finite-field PBEsol run on Si0.5Ge0.5(100) in which the dimer Si carries OH and the dimer Ge carries H, alternating sides along the row, those unreacted Ge-H bonds that were held in place (2 per cell) around the step O-H* + SiMe3(NMe2) → O-SiMe3* + HNMe2, supercell cross-section 1.2 nm² (remark: not checked against measurements; one random arrangement of the alloy; the product may have lower forms; each bond is taken as a local mode) finished: summed infrared intensity of their stretches (after the step, field normal to the surface) = 54 km/mol
RPBE on r2SCAN geometries run on MoSi2 in I4/mmm, interstitial palladium diffusion (remark: not checked against measurements; may not be converged with the cell's size) finished: solution energy at the highest saddle (against bulk Pd) = 6.72 eV
HSE06 hybrid DFT run on zircon (ZrSiO4), molybdenum-on-silicon substitution (MoSi) (remark: less sure for a partly filled d or f shell; the host's gap may be too narrow) finished: transition level above valence band (+2/+1) = 2.87 eV, transition level below conduction band (+2/+1) = 3.59 eV, transition level above valence band (+1/0) = 3.65 eV, transition level below conduction band (+1/0) = 2.81 eV, transition level above valence band (0/-1) = 5.00 eV, transition level below conduction band (0/-1) = 1.46 eV
r2SCAN meta-GGA run on W in Pm-3n, interstitial silver diffusion (remark: this method missed its lab check) finished: energy of the highest saddle above the substitutional guest = 7.86 eV
transition-state theory with Eckart tunneling on r2SCAN-D4//ωB97X-D3(BJ) run on reaction of WO2(CH3O)Cl with CH3OH to form WO2(CH3O)2 and HCl in the gas phase (remark: the same calculation in ωB97M-V missed its lab check on rates) finished: log10 of the rate constant in cm³ molecule⁻¹ s⁻¹ (100 °C, high-pressure limit) = -16.4, log10 of the rate constant in cm³ molecule⁻¹ s⁻¹ (200 °C, high-pressure limit) = -16.1, log10 of the rate constant in cm³ molecule⁻¹ s⁻¹ (300 °C, high-pressure limit) = -15.8, log10 of the rate constant in cm³ molecule⁻¹ s⁻¹ (400 °C, high-pressure limit) = -15.6
HSE06//r2SCAN+rVV10 run on Ge(100)-(2×1), with one H on each dimer atom, after adsorbing 1.6 O per nm², reaction O(g) → O(surface), 1.28 nm² cell (remark: r2SCAN+rVV10 missed its lab check on metals; a rebuilt layer, which a real surface needn't reach) finished: mean reaction energy (from zero up to this coverage) = -5.20 eV
detailed balance with unit sticking on r2SCAN+rVV10//rev-vdW-DF2 run on Al(N(CH3)2)I2 adsorbed on Al-terminated D023-ZrAl3(110) (remark: the same calculation in rev-vdW-DF2 missed its lab check on binding energies; some starts fell apart, so it may be short-lived) finished: log10 of the desorption rate constant in s⁻¹ (200 °C) = -12.1, log10 of the desorption rate constant in s⁻¹ (300 °C) = -6.8, log10 of the desorption rate constant in s⁻¹ (400 °C) = -3.1
HSE06 ΔSCF run on nitrided SiO2/4H-SiC (polar faces), O atom (bonded to 1 H at 1.02 Å and 1 Si at 1.58 Å with an angle of 109°; bonded to the added H; 1.3 Å into the amorphous SiO2 from the interface at the C face (000-1) of 4H-SiC) at interstitial H (charge -1; 0.5 Å into the amorphous SiO2 from the interface at the C face (000-1) of 4H-SiC) in a stack (remark: atoms' shifts narrowly missed their lab check; one small model of the interface; its carriers may lie in a trap of the stack's own; the H stays a proton, with its electrons on the stack's own atoms) finished: core-level O 1s binding-energy shift (relative to the same atom without the defect) = -2.07 eV
ωB97X-D3(BJ) run on reactant complex of the gas-phase ligand exchange SiH(N(CH3)2)3 + BH3 → SiH2(N(CH3)2)2 + BH2N(CH3)2, spin singlet finished: Si-N distance (bond that the reaction breaks) = 1.83 Å, Si-N Mayer bond order (bond that the reaction breaks) = 0.81, B-H distance (bond that the reaction breaks) = 1.22 Å, B-H Mayer bond order (bond that the reaction breaks) = 0.94, Si-H distance (bond that the reaction forms) = 2.93 Å, Si-H Mayer bond order (bond that the reaction forms) = 0.03
optB88-vdW on rev-vdW-DF2 geometries run on bare Ru(0001), ordered monolayer of the phosphonic acid C7H9O3P (R-PO(OH)2 → RPO3H* + ½ H2, R = benzyl) (remark: this kind of calculation missed its lab check) finished: packing density with the lowest energy per molecule (out of 3.17, 3.97 and 4.54) = 3.97 molecules/nm²
ωB97X-D3(BJ) run on the reactant complex of the gas-phase ligand exchange ScHBr2 + BH3 → ScH2Br + BH2Br, singlet finished: entropy at 298 K and 1 bar relative to the separated reactants = -136.5 J/(mol K), Sc-B distance (additional bond between the two reactants) = 2.23 Å, Sc-B Mayer bond order (additional bond between the two reactants) = 0.60, Sc-H distance (additional bond between the two reactants) = 2.08 Å, Sc-H Mayer bond order (additional bond between the two reactants) = 0.25, H-B distance (additional bond between the two reactants) = 1.26 Å
rev-vdW-DF2 run on Ni(tmeda)Cl2* + AlH(CH3)2* → Ni(tmeda)Cl* + AlH(CH3)2Cl* on the Al-terminated NiAl(100) surface, tmeda: tetramethylethylenediamine (remark: this method puts whole depositions too far uphill; a bond is so stretched that an adsorbate may be little more than its pieces) finished: reaction energy (each species adsorbed separately) = -0.16 eV